First-principles data

- Sr- and W-codoped o-HfO2 (Pca2₁), Sr at 3.12% and W at 3.12% of the cation sublattice, mechanically free, single Hf30SrWO64 SQS, monodomain, long axis as 1, polarization as 3, sign of P taken from the fluorite reference: DFT-PBEsol (remark: not checked against measurements) 33 component of the piezoelectric strain tensor d -2.1 pm/V, 31 component of the piezoelectric strain tensor d -4.4 pm/V, 32 component of the piezoelectric strain tensor d -1.6 pm/V, 15 component of the piezoelectric strain tensor d -3.1 pm/V, 24 component of the piezoelectric strain tensor d 8.2 pm/V, thin-film piezoelectric coefficient d33,f along c, substrate-clamped -3.90 pm/V
- monoclinic gallia, Mg–Fe complex (Mg_Ga–Fe_Ga), charge +1, spin 3/2, on the Ga site with 6 O at a mean 2.00 Å and the Ga site with 6 O at a mean 2.00 Å, about C1 symmetry, nucleus: O with 1 Fe at 1.83 Å and 2 Ga at 1.91 to 2.05 Å, 1.83 Å from the atom with the most spin: DD-PBE0 on HSE06 geometries (remark: the ground state is unsure) isotropic ¹⁷O hyperfine constant A_iso -7.32 MHz, anisotropic ¹⁷O hyperfine coupling constant b (A∥ = a + 2b) 7.07 MHz, ¹⁷O quadrupole coupling constant -6.67 MHz, atomic spin population (Voronoi partitioning) 0.032 electrons